Computed values

Within PBEsol, Ba$_{2}$SrIn$_{2}$As$_{2}$P$_{2}$ (Cm, monoclinic) (remark: doubtful: the gap is so narrow that the bands may be inverted) is found to have a hole mass (harmonic mean over directions) of 0.537 m_e.
PdTeO4 (C2/c) was studied in PBEsol, where its lowest optical phonon at the zone centre (negative if imaginary) equals 100.6 cm⁻¹.
Within HSE06, CaYRh2 (Fm-3m) (on the lattice of CaYPt2) is found to have a calculated band gap of 0.00 eV.
Within r²SCAN+rVV10, NaMgAs (P4/nmm) is found to have a calculated band gap of 1.70 eV.